Calculated properties

Q: What does GW (G₀W₀@PBE) give for cubic SrTiO3 (Pm-3m) (+2% uniaxial strain along [001])?
A: The computed VBM–CBM gap is 3.11 eV.
Measurements on unstrained SrTiO3 (perovskite, Pm-3m) find a band gap of 3.3 eV.